{"compound": "Zr2CoNiBi2", "space_group": "P-4m2", "method": "PBEsol", "remark": "without LO-TO splitting", "top zone-centre optical mode [cm-1]": 218}
{"compound": "ScGa3Al2N6", "space_group": "C222, No. 21", "method": "PET-OMAD-S (machine-learned potential)", "remark": "without LO-TO splitting", "top zone-centre optical mode [cm-1]": 713}
{"compound": "Cs3Rb2AuSbAs", "space_group": "R3m", "method": "PET-OMAD-S (machine-learned potential)", "remark": "without LO-TO splitting", "top zone-centre optical mode [cm-1]": 199}
{"compound": "TiWNiAl5", "space_group": "P2, No. 3", "method": "PET-OMat-S (machine-learned potential)", "remark": "without LO-TO splitting", "top zone-centre optical mode [cm-1]": 396}
{"compound": "CsPo", "space_group": "P6_3/mmc, No. 194", "method": "PBEsol", "remark": "without LO-TO splitting", "top zone-centre optical mode [cm-1]": 96}
{"compound": "Cd2Zn2SSe3", "space_group": "P3m1, No. 156", "method": "PET-OMAD-S (machine-learned potential)", "remark": "without LO-TO splitting", "top zone-centre optical mode [cm-1]": 308}
{"compound": "La6BiSe8", "space_group": "Fm-3m, No. 225", "method": "PET-OMat-S (machine-learned potential)", "remark": "without LO-TO splitting", "top zone-centre optical mode [cm-1]": 179}
{"compound": "tetragonal CaTiO3", "space_group": "I4/mcm", "system": "-0.75% uniaxial strain along [110]", "method": "MACE-MPA-0 (machine-learned potential)", "remark": "without LO-TO splitting", "top zone-centre optical mode [cm-1]": 820}
{"compound": "Pb3LaSe4", "space_group": "Cmmm", "method": "MACE-MPA-0 (machine-learned potential)", "remark": "doubtful: it relaxed to a cell whose proportions differ from the given one's by over 8%; without LO-TO splitting", "top zone-centre optical mode [cm-1]": 116}
{"compound": "ZrCuAl", "space_group": "P-62m, No. 189", "method": "r2SCAN", "remark": "without LO-TO splitting", "top zone-centre optical mode [cm-1]": 346}
{"compound": "HfTi2C4", "space_group": "Immm", "method": "PBEsol", "remark": "without LO-TO splitting", "top zone-centre optical mode [cm-1]": 783}
{"compound": "Zr6NiIn2", "space_group": "P-62m, No. 189", "method": "SevenNet-l3i5 (machine-learned potential)", "remark": "without LO-TO splitting", "top zone-centre optical mode [cm-1]": 204}